Relaxed structures from a DFT study of O on C's site at the Si core of the Frank partial of vacancy type in SiC (P63mc)

They can include metastable forms and reference structures, such as a clean host or a free molecule. Learned potentials proposed many of the starting structures, and made any amorphous part.

The defect in the dipole's cell (C359OSi360), relaxed in r2SCAN:
720
Lattice="15.9459 -19.0004 0.0069 16.0182 19.0004 0.1043 0 0 12.3107" pbc="T T T"
Si 21.266 -10.882 0.047
C 15.937 -9.076 0.033
Si 19.477 -8.431 0.048
C 14.198 -6.49 0.048
C 21.255 -8.992 0.054
Si 24.8 -8.035 0.07
C 19.487 -6.541 0.065
C 24.802 -6.161 0.071
Si 15.984 -5.93 0.062
Si 21.242 -5.856 0.069
C 16.033 -4.059 0.089
C 21.264 -3.986 0.082
C 10.711 -3.709 0.063
Si 17.797 -3.436 0.089
Si 12.55 -3.337 0.093
Si 23.002 -3.293 0.077
C 17.873 -1.564 0.112
C 23.181 -1.376 0.077
Si 16.131 -0.934 0.13
Si 21.35 -0.903 0.1
C 16.112 0.93 0.147
C 21.215 0.919 0.145
Si 19.498 1.551 0.14
C 8.987 2.864 0.117
C 14.288 3.41 0.144
C 19.481 3.423 0.118
Si 10.732 3.746 0.146
Si 21.241 3.984 0.109
Si 16.027 4.057 0.127
C 10.688 5.606 0.111
Si 7.118 5.748 0.067
C 21.275 5.846 0.098
C 16.008 5.931 0.108
Si 12.457 6.376 0.111
Si 17.769 6.571 0.1
C 7.128 7.656 0.067
C 12.468 8.255 0.094
C 17.769 8.463 0.086
Si 10.66 8.684 0.087
Si 15.992 9.077 0.088
C 10.664 10.567 0.072
C 12.691 -1.511 0.168
Si 10.98 -0.87 0.223
Si 14.38 1.55 0.179
C 11.041 0.918 0.279
Si 9.221 1.023 0.391
Si 6.356 0.23 1.227
C 8 -3.32 1.41
Si 4.46 -2.307 1.429
C 4.494 -0.358 1.357
C 16.783 -16.755 1.49
C 18.619 -14.201 1.528
C 13.224 -14.056 1.521
Si 15.027 -13.497 1.527
C 15.039 -11.577 1.549
C 9.731 -11.111 1.53
Si 13.284 -10.829 1.545
C 7.947 -8.392 1.51
Si 11.515 -8.151 1.544
C 6.167 -5.677 1.484
Si 7.972 -5.227 1.468
C 2.631 -2.903 1.461
Si 0.793 0.322 1.452
C 6.349 2.285 1.483
Si 2.666 2.877 1.482
Si 20.408 -13.517 1.552
C 20.403 -11.586 1.577
Si 18.609 -10.995 1.565
C 18.601 -9.094 1.581
C 13.266 -8.936 1.558
C 23.927 -8.742 1.606
Si 16.832 -8.457 1.577
Si 22.122 -8.298 1.596
C 16.848 -6.567 1.598
C 22.125 -6.426 1.606
C 11.521 -6.268 1.558
Si 18.614 -5.934 1.605
Si 13.341 -5.833 1.588
Si 23.872 -5.692 1.608
C 18.651 -4.061 1.625
C 13.4 -3.984 1.628
C 23.858 -3.864 1.611
Si 15.184 -3.418 1.633
Si 20.4 -3.398 1.623
Si 9.819 -3.012 1.605
Si 25.506 -2.945 1.609
C 29.115 -2.936 1.601
C 20.494 -1.54 1.639
Si 24.268 -1.028 1.611
C 30.897 -0.309 1.582
O 25.477 0.266 1.643
Si 27.221 0.498 1.608
C 27.334 2.47 1.61
Si 29.177 3.006 1.609
Si 8.037 3.308 1.631
C 22.099 3.33 1.642
Si 23.875 3.769 1.617
C 8.029 5.219 1.618
C 23.934 5.623 1.619
C 18.638 5.932 1.64
Si 25.753 5.987 1.625
Si 9.777 6.099 1.643
Si 15.124 6.537 1.645
Si 20.414 6.505 1.633
C 9.798 7.983 1.628
Si 7.983 8.377 1.608
C 15.123 8.423 1.63
C 20.418 8.388 1.622
Si 23.996 8.717 1.621
Si 13.33 8.942 1.63
Si 18.656 9.075 1.623
C 13.321 10.842 1.615
C 18.644 10.974 1.61
Si 11.512 11.301 1.61
Si 22.204 11.412 1.608
Si 16.86 11.631 1.611
C 11.499 13.217 1.603
C 16.844 13.554 1.598
Si 13.222 14.085 1.601
Si 18.642 14.172 1.588
Si 14.977 16.751 1.584
C 15.277 -1.554 1.67
Si 13.55 -0.915 1.703
Si 18.728 -0.935 1.651
C 13.563 0.926 1.732
C 18.661 0.927 1.671
Si 22.171 1.47 1.669
Si 16.936 1.562 1.683
C 11.676 3.322 1.695
C 16.887 3.44 1.667
Si 13.407 3.99 1.681
Si 18.633 4.057 1.655
C 13.37 5.842 1.653
C 9.95 -1.18 1.792
Si 11.825 1.507 1.792
C 8.764 -0.071 2.04
C 7.283 -0.563 2.611
Si 7.183 -2.512 2.904
Si 3.568 0.305 2.931
C 14.041 -16.698 3.038
Si 15.875 -16.1 3.035
Si 8.849 -7.853 3.048
C 8.834 -5.953 3.024
Si 5.315 -4.949 3.016
C 5.348 -3.005 2.977
C 1.722 -0.326 2.978
C 3.588 2.237 3.011
Si 5.405 2.908 3.032
C 15.914 -14.175 3.061
Si 17.714 -13.556 3.07
Si 12.379 -13.308 3.064
C 17.718 -11.637 3.097
C 12.383 -11.392 3.081
Si 15.943 -10.972 3.092
Si 21.266 -10.882 3.123
Si 10.638 -10.575 3.07
C 15.937 -9.076 3.109
C 21.256 -8.992 3.129
C 10.602 -8.682 3.077
Si 14.18 -8.368 3.103
Si 19.477 -8.431 3.125
Si 24.8 -8.034 3.146
C 14.198 -6.49 3.125
C 19.487 -6.541 3.142
C 24.802 -6.16 3.146
Si 15.984 -5.93 3.139
Si 21.242 -5.856 3.147
Si 10.663 -5.574 3.096
Si 26.525 -5.262 3.148
C 10.711 -3.709 3.141
Si 23.003 -3.293 3.148
C 26.498 -3.329 3.146
Si 28.169 -2.341 3.143
C 23.182 -1.381 3.149
C 28.071 -0.279 3.134
Si 29.974 0.352 3.128
C 5.384 4.872 3.083
Si 7.118 5.748 3.144
C 7.128 7.657 3.144
C 10.664 10.567 3.15
C 21.306 10.844 3.148
Si 19.541 11.584 3.146
C 14.151 13.493 3.141
C 19.531 13.505 3.13
Si 15.933 14.186 3.135
C 15.908 16.115 3.122
Si 17.732 16.749 3.104
C 16.033 -4.06 3.167
C 21.264 -3.987 3.158
Si 17.797 -3.436 3.168
Si 12.55 -3.337 3.171
C 17.874 -1.564 3.191
C 12.691 -1.511 3.245
Si 16.132 -0.935 3.209
Si 21.353 -0.903 3.18
C 16.114 0.93 3.23
C 21.23 0.918 3.197
Si 19.51 1.548 3.198
C 8.987 2.864 3.195
C 24.699 3.077 3.161
Si 26.537 3.298 3.161
C 14.289 3.41 3.223
C 19.486 3.421 3.19
Si 10.731 3.746 3.223
Si 21.247 3.976 3.181
Si 16.027 4.057 3.206
C 26.601 5.227 3.161
C 10.688 5.606 3.189
C 21.277 5.841 3.168
C 16.008 5.931 3.186
Si 23.076 6.32 3.158
Si 12.457 6.376 3.188
Si 17.769 6.571 3.178
C 23.079 8.196 3.158
C 12.468 8.255 3.172
C 17.769 8.463 3.164
Si 10.66 8.684 3.165
Si 21.323 8.952 3.158
Si 15.992 9.077 3.166
C 15.976 10.981 3.152
Si 14.177 11.551 3.151
Si 10.98 -0.87 3.301
Si 14.382 1.55 3.26
C 11.041 0.918 3.357
Si 24.242 1.326 3.433
Si 9.221 1.023 3.469
Si 6.356 0.23 4.305
C 4.493 -0.358 4.435
Si 7.972 -5.226 4.545
C 8 -3.32 4.487
C 2.631 -2.903 4.539
Si 4.46 -2.307 4.507
Si 0.795 0.323 4.53
C 16.785 -16.754 4.567
C 18.619 -14.2 4.605
C 13.237 -14.039 4.599
Si 15.034 -13.489 4.605
Si 20.408 -13.517 4.629
C 15.044 -11.571 4.627
C 9.734 -11.103 4.607
Si 18.61 -10.995 4.642
Si 13.288 -10.825 4.622
C 13.267 -8.933 4.635
C 7.947 -8.39 4.586
Si 11.515 -8.15 4.621
C 11.521 -6.267 4.635
C 6.167 -5.676 4.561
C 6.349 2.285 4.561
Si 2.666 2.878 4.559
C 20.403 -11.586 4.654
C 18.601 -9.095 4.658
C 23.927 -8.743 4.683
Si 16.832 -8.457 4.654
Si 22.121 -8.301 4.674
C 16.847 -6.567 4.675
C 22.121 -6.432 4.684
Si 18.613 -5.935 4.683
Si 13.341 -5.833 4.665
Si 23.868 -5.702 4.685
C 18.651 -4.062 4.702
C 13.4 -3.984 4.705
C 23.848 -3.878 4.687
Si 15.184 -3.418 4.711
Si 20.402 -3.4 4.701
Si 9.819 -3.012 4.683
Si 25.506 -2.973 4.69
C 29.118 -2.937 4.68
C 15.277 -1.554 4.748
C 20.497 -1.542 4.718
Si 24.241 -1.098 4.705
Si 18.734 -0.934 4.729
C 30.902 -0.309 4.66
C 25.315 0.451 4.687
Si 27.21 0.533 4.678
C 18.686 0.929 4.747
Si 22.153 1.511 4.734
C 27.377 2.518 4.69
Si 29.194 3.026 4.688
Si 8.037 3.308 4.708
C 16.892 3.439 4.744
C 22.087 3.366 4.725
Si 23.873 3.809 4.713
Si 18.639 4.054 4.732
C 8.029 5.219 4.695
C 23.936 5.649 4.699
C 13.37 5.842 4.73
C 18.64 5.93 4.717
Si 25.759 5.998 4.703
Si 9.777 6.098 4.72
Si 15.124 6.537 4.723
Si 20.417 6.502 4.708
C 9.798 7.983 4.706
Si 7.983 8.377 4.685
C 15.123 8.423 4.708
C 20.42 8.387 4.698
Si 23.996 8.719 4.698
Si 13.33 8.942 4.707
Si 18.657 9.075 4.7
C 13.32 10.842 4.693
C 18.644 10.974 4.688
Si 11.512 11.301 4.687
Si 22.204 11.413 4.685
Si 16.861 11.632 4.688
C 11.499 13.218 4.68
C 16.844 13.554 4.676
Si 13.222 14.086 4.679
Si 18.642 14.172 4.666
Si 14.979 16.752 4.663
Si 13.549 -0.916 4.781
C 13.562 0.926 4.81
Si 16.952 1.562 4.761
C 11.676 3.321 4.773
Si 13.407 3.99 4.758
C 9.95 -1.18 4.87
Si 11.825 1.507 4.87
C 8.764 -0.071 5.118
C 7.283 -0.563 5.688
Si 7.182 -2.512 5.982
Si 3.568 0.305 6.01
C 14.049 -16.693 6.116
Si 15.878 -16.098 6.114
C 15.917 -14.172 6.139
Si 17.716 -13.555 6.149
Si 12.388 -13.296 6.142
Si 10.64 -10.571 6.149
Si 8.849 -7.851 6.125
C 8.834 -5.952 6.102
Si 5.315 -4.949 6.093
C 5.348 -3.004 6.055
C 1.722 -0.326 6.056
C 3.588 2.237 6.088
Si 5.405 2.908 6.109
C 17.72 -11.636 6.175
C 12.388 -11.383 6.158
Si 15.945 -10.969 6.17
Si 21.266 -10.883 6.201
C 15.938 -9.074 6.187
C 21.255 -8.994 6.207
C 10.602 -8.679 6.155
Si 14.18 -8.367 6.181
Si 19.475 -8.433 6.203
Si 24.8 -8.037 6.224
C 14.198 -6.489 6.202
C 19.484 -6.545 6.22
C 24.802 -6.164 6.223
Si 15.984 -5.93 6.216
Si 21.238 -5.863 6.225
Si 10.663 -5.573 6.174
Si 26.525 -5.265 6.227
C 16.033 -4.06 6.244
C 21.256 -3.998 6.237
C 10.711 -3.709 6.218
Si 17.797 -3.436 6.244
Si 12.55 -3.337 6.248
Si 22.994 -3.314 6.231
C 26.5 -3.334 6.227
Si 28.17 -2.333 6.219
C 23.159 -1.421 6.232
C 28.09 -0.272 6.206
Si 29.974 0.353 6.205
Si 24.5 1.262 6.22
C 24.714 3.102 6.233
Si 26.553 3.327 6.232
C 5.384 4.872 6.161
C 26.609 5.251 6.24
Si 7.118 5.748 6.222
C 21.277 5.848 6.25
Si 23.074 6.331 6.24
C 7.129 7.656 6.221
C 23.078 8.204 6.237
C 12.468 8.254 6.249
C 17.769 8.463 6.241
Si 10.66 8.683 6.242
Si 21.322 8.955 6.235
Si 15.993 9.078 6.243
C 10.664 10.566 6.227
C 21.306 10.845 6.226
C 15.976 10.981 6.23
Si 14.177 11.552 6.229
Si 19.54 11.585 6.224
C 14.151 13.493 6.219
C 19.531 13.506 6.208
Si 15.932 14.186 6.213
C 15.908 16.116 6.201
Si 17.732 16.749 6.182
C 17.875 -1.564 6.266
C 12.691 -1.512 6.323
Si 16.133 -0.935 6.285
Si 21.359 -0.906 6.258
C 16.119 0.93 6.304
C 21.273 0.919 6.289
Si 14.385 1.55 6.335
Si 19.535 1.548 6.284
C 8.987 2.864 6.272
C 14.29 3.41 6.299
C 19.488 3.421 6.271
Si 10.731 3.746 6.301
Si 21.246 3.984 6.265
Si 16.028 4.057 6.282
C 10.688 5.605 6.266
C 16.009 5.93 6.263
Si 12.457 6.376 6.266
Si 17.77 6.57 6.254
Si 10.98 -0.87 6.378
C 11.04 0.918 6.435
Si 9.221 1.023 6.546
Si 6.355 0.23 7.383
C 4.493 -0.358 7.513
C 16.786 -16.753 7.646
C 6.167 -5.676 7.639
Si 7.972 -5.226 7.623
C 8 -3.32 7.565
C 2.631 -2.902 7.617
Si 4.459 -2.307 7.585
Si 0.793 0.323 7.609
C 6.349 2.285 7.638
Si 2.667 2.878 7.637
C 18.62 -14.2 7.684
C 13.239 -14.037 7.677
Si 15.036 -13.487 7.683
Si 20.408 -13.517 7.707
C 15.046 -11.569 7.705
C 20.403 -11.586 7.732
C 9.734 -11.098 7.685
Si 18.61 -10.995 7.721
Si 13.289 -10.822 7.701
C 18.6 -9.095 7.736
C 13.268 -8.931 7.714
Si 16.832 -8.456 7.733
C 7.947 -8.387 7.665
Si 11.515 -8.149 7.7
C 11.521 -6.267 7.714
Si 13.341 -5.833 7.744
C 30.901 -0.307 7.74
C 25.323 0.44 7.72
Si 27.22 0.523 7.744
Si 18.641 14.172 7.744
Si 14.978 16.754 7.741
C 23.927 -8.744 7.761
Si 22.12 -8.303 7.752
C 16.846 -6.567 7.753
C 22.12 -6.435 7.762
Si 18.612 -5.935 7.761
Si 23.868 -5.708 7.764
C 18.649 -4.062 7.78
C 13.4 -3.984 7.783
C 23.848 -3.89 7.767
Si 15.185 -3.418 7.788
Si 20.399 -3.401 7.778
Si 9.819 -3.013 7.761
Si 25.499 -2.971 7.766
C 29.117 -2.935 7.757
C 15.278 -1.554 7.825
C 20.492 -1.541 7.795
Si 24.232 -1.093 7.76
Si 18.732 -0.935 7.805
C 18.688 0.928 7.822
Si 22.208 1.5 7.846
Si 16.953 1.562 7.836
C 27.378 2.522 7.764
Si 29.195 3.028 7.764
Si 8.037 3.308 7.786
C 16.89 3.439 7.821
C 22.097 3.358 7.8
Si 23.881 3.803 7.769
Si 13.407 3.99 7.835
Si 18.635 4.055 7.807
C 8.029 5.219 7.773
C 23.936 5.65 7.773
C 13.371 5.842 7.808
C 18.639 5.932 7.794
Si 25.758 6.005 7.779
Si 9.777 6.098 7.798
Si 15.125 6.536 7.8
Si 20.414 6.509 7.785
C 9.798 7.983 7.783
Si 7.983 8.377 7.763
C 15.124 8.423 7.785
C 20.418 8.392 7.776
Si 23.996 8.723 7.776
Si 13.33 8.941 7.785
Si 18.656 9.077 7.777
C 13.321 10.842 7.77
C 18.643 10.976 7.766
Si 11.513 11.3 7.765
Si 22.204 11.414 7.763
Si 16.86 11.632 7.766
C 11.499 13.215 7.759
C 16.844 13.555 7.753
Si 13.221 14.087 7.757
C 9.95 -1.181 7.947
Si 13.55 -0.916 7.858
C 13.564 0.926 7.886
Si 11.825 1.506 7.947
C 11.677 3.321 7.851
C 8.763 -0.071 8.196
C 7.283 -0.563 8.766
C 5.348 -3.004 9.133
Si 7.182 -2.512 9.06
C 1.72 -0.326 9.135
Si 3.567 0.305 9.088
C 14.046 -16.693 9.194
Si 15.877 -16.098 9.191
C 15.916 -14.173 9.217
Si 17.715 -13.555 9.227
Si 12.385 -13.298 9.218
C 12.387 -11.385 9.235
Si 15.945 -10.969 9.249
Si 10.639 -10.572 9.228
C 10.602 -8.68 9.234
Si 8.849 -7.852 9.204
C 8.834 -5.952 9.181
Si 5.315 -4.949 9.171
Si 24.48 1.265 9.173
C 3.587 2.237 9.167
Si 5.405 2.908 9.188
C 5.384 4.872 9.239
C 17.72 -11.636 9.254
Si 21.266 -10.883 9.279
C 15.938 -9.074 9.266
C 21.255 -8.994 9.286
Si 14.18 -8.368 9.26
Si 19.475 -8.433 9.281
Si 24.8 -8.037 9.303
C 14.198 -6.489 9.281
C 19.483 -6.545 9.298
C 24.802 -6.164 9.304
Si 15.984 -5.93 9.295
Si 21.238 -5.863 9.301
Si 10.663 -5.574 9.252
Si 26.525 -5.266 9.304
C 16.033 -4.06 9.323
C 21.255 -3.998 9.314
C 10.711 -3.709 9.296
Si 17.797 -3.436 9.323
Si 12.551 -3.337 9.326
Si 22.992 -3.314 9.303
C 26.499 -3.336 9.302
Si 28.166 -2.333 9.296
C 17.874 -1.564 9.345
C 23.155 -1.419 9.301
Si 21.354 -0.907 9.334
C 28.077 -0.273 9.292
Si 29.968 0.354 9.284
C 8.987 2.864 9.35
C 24.704 3.099 9.297
Si 26.547 3.324 9.303
C 19.483 3.423 9.346
Si 21.238 3.992 9.328
C 26.606 5.247 9.317
C 10.688 5.605 9.344
Si 7.118 5.748 9.3
C 16.009 5.931 9.341
C 21.274 5.853 9.323
Si 23.073 6.331 9.311
Si 12.457 6.375 9.343
Si 17.77 6.571 9.332
C 7.129 7.656 9.299
C 23.078 8.204 9.314
C 12.469 8.254 9.327
C 17.769 8.463 9.319
Si 10.661 8.683 9.32
Si 21.322 8.955 9.314
Si 15.993 9.078 9.321
C 10.664 10.565 9.305
C 21.306 10.845 9.304
C 15.976 10.981 9.308
Si 14.177 11.552 9.307
Si 19.54 11.585 9.302
C 14.15 13.493 9.297
C 19.531 13.506 9.285
Si 15.932 14.186 9.291
C 15.907 16.116 9.279
Si 17.731 16.749 9.26
C 12.691 -1.512 9.4
Si 16.133 -0.935 9.363
C 16.118 0.93 9.379
C 21.253 0.92 9.367
Si 14.384 1.55 9.412
Si 19.521 1.551 9.361
C 14.29 3.41 9.377
Si 10.732 3.746 9.378
Si 16.028 4.057 9.36
Si 10.98 -0.87 9.456
C 11.04 0.918 9.512
Si 9.221 1.023 9.624
Si 6.356 0.23 10.46
C 8 -3.32 10.643
C 4.494 -0.358 10.591
C 16.783 -16.754 10.724
C 7.947 -8.391 10.743
C 6.167 -5.676 10.717
Si 7.972 -5.226 10.701
C 2.631 -2.903 10.694
Si 4.46 -2.307 10.662
Si 0.792 0.323 10.688
C 6.349 2.285 10.716
Si 2.666 2.877 10.715
C 18.619 -14.2 10.762
C 13.234 -14.042 10.754
Si 15.032 -13.49 10.76
Si 20.408 -13.517 10.786
C 15.043 -11.572 10.783
C 20.403 -11.586 10.81
C 9.733 -11.105 10.764
Si 18.609 -10.995 10.799
Si 13.286 -10.827 10.779
C 18.601 -9.095 10.815
C 13.267 -8.934 10.793
C 23.927 -8.743 10.84
Si 16.832 -8.457 10.811
Si 22.12 -8.301 10.83
Si 11.515 -8.15 10.778
C 16.847 -6.567 10.831
C 22.121 -6.432 10.84
C 11.521 -6.268 10.792
Si 18.613 -5.935 10.838
Si 13.341 -5.833 10.822
Si 23.867 -5.703 10.843
C 23.847 -3.879 10.847
Si 9.819 -3.012 10.838
Si 25.505 -2.975 10.84
C 29.115 -2.936 10.835
Si 24.232 -1.104 10.818
C 30.895 -0.309 10.819
C 25.272 0.458 10.768
Si 27.185 0.534 10.818
C 27.368 2.514 10.838
Si 29.189 3.023 10.839
Si 23.862 3.806 10.828
C 23.932 5.646 10.849
Si 7.983 8.377 10.841
C 13.321 10.842 10.848
C 18.644 10.975 10.843
Si 11.512 11.3 10.843
Si 22.204 11.413 10.841
Si 16.86 11.632 10.844
C 11.499 13.216 10.837
C 16.844 13.554 10.831
Si 13.221 14.086 10.835
Si 18.642 14.172 10.821
Si 14.976 16.752 10.818
C 18.651 -4.062 10.858
C 13.4 -3.984 10.861
Si 15.184 -3.418 10.866
Si 20.401 -3.401 10.856
C 15.277 -1.554 10.902
C 20.494 -1.543 10.872
Si 13.549 -0.916 10.936
Si 18.73 -0.934 10.884
C 18.678 0.93 10.901
Si 22.086 1.529 10.926
Si 16.945 1.562 10.914
Si 8.037 3.308 10.864
C 11.676 3.322 10.928
C 16.889 3.44 10.9
C 22.07 3.379 10.871
Si 13.407 3.99 10.913
Si 18.636 4.056 10.887
C 8.029 5.219 10.851
C 13.37 5.842 10.885
C 18.64 5.932 10.873
Si 25.755 5.994 10.858
Si 9.777 6.098 10.876
Si 15.125 6.537 10.878
Si 20.415 6.504 10.865
C 9.798 7.983 10.861
C 15.124 8.423 10.863
C 20.419 8.388 10.855
Si 23.995 8.719 10.855
Si 13.33 8.942 10.863
Si 18.657 9.075 10.856
C 9.95 -1.18 11.025
C 13.562 0.926 10.962
Si 11.825 1.507 11.024
C 8.764 -0.071 11.273
C 7.283 -0.563 11.844
Si 24.203 1.336 12.016
Si 7.183 -2.512 12.137
Si 5.315 -4.949 12.249
C 5.348 -3.005 12.21
C 1.721 -0.326 12.212
Si 3.568 0.304 12.165
C 3.587 2.237 12.244
C 14.037 -16.698 12.272
Si 15.874 -16.1 12.269
C 15.913 -14.176 12.295
Si 17.713 -13.557 12.305
Si 12.376 -13.311 12.296
C 17.718 -11.637 12.331
C 12.381 -11.395 12.313
Si 15.942 -10.972 12.327
Si 10.637 -10.576 12.305
C 10.601 -8.683 12.311
Si 14.18 -8.369 12.337
Si 8.849 -7.853 12.281
C 8.834 -5.953 12.258
Si 10.663 -5.574 12.33
Si 5.405 2.908 12.265
C 5.384 4.872 12.316
Si 17.731 16.749 12.337
Si 26.524 -5.264 12.383
C 26.496 -3.333 12.381
Si 28.163 -2.342 12.372
C 28.044 -0.279 12.37
Si 29.965 0.353 12.362
C 24.687 3.069 12.368
Si 26.529 3.29 12.375
C 26.596 5.221 12.397
Si 23.075 6.32 12.396
C 23.078 8.196 12.393
Si 21.323 8.952 12.392
C 21.306 10.843 12.382
C 15.976 10.981 12.385
Si 14.177 11.551 12.384
Si 19.541 11.584 12.379
C 14.151 13.493 12.374
C 19.531 13.505 12.363
Si 15.932 14.185 12.368
C 15.907 16.115 12.356
